First-principles data

Compound; System; Method; Remark; Result
a free-standing (011) film of 8 cation layers cut from monoclinic (P21/c) Hf0.5Zr0.5O2; Hf and Zr in alternate planes, with 3 H2O taken up on each face per 38 Å² cell; r2SCAN+rVV10; "not checked against measurements; sensitive to the arrangement of H; the k-mesh can miss a band edge"; "ionisation energy (face with the higher vacuum level) 6.01 eV; ionisation energy (face with the lower vacuum level) 5.96 eV; electron affinity (face with the higher vacuum level) 1.58 eV; electron affinity (face with the lower vacuum level) 1.53 eV; computed band gap (counting any surface states) 4.43 eV"
a free-standing (001) film of 6 cation layers cut from monoclinic (P21/c) ZrO2; with 3 H2O taken up on each face per 27 Å² cell; one-shot HSE06 on r2SCAN+rVV10 orbitals and geometries; "this method missed its lab check; some molecules are loosely bound and turn easily; sensitive to the arrangement of H; the k-mesh can miss a band edge"; "ionisation energy (from the bulk band edge, face with the higher vacuum level) 7.83 eV; ionisation energy (from the bulk band edge, face with the lower vacuum level) 6.86 eV"
freestanding HfO2 membrane with (001) faces and 6 cation layers, derived from the polar oIII polymorph (Pca2_1); polar axis c, 1×2 cell, with 2 × (OH⁻ added on the positive face and H⁺ added on the negative face), doped with 1 N for O and 1 F for O per 52 Å² cell, dopants in the outermost cation layer at the polarization's negative face; r2SCAN+rVV10; "not checked against measurements; sensitive to the arrangement of H; the k-mesh can miss a band edge"; "ionisation energy (polarization's positive face) 6.89 eV; ionisation energy (polarization's negative face) 6.72 eV; electron affinity (polarization's positive face) 2.77 eV; electron affinity (polarization's negative face) 2.61 eV; computed band gap (counting any surface states) 4.12 eV"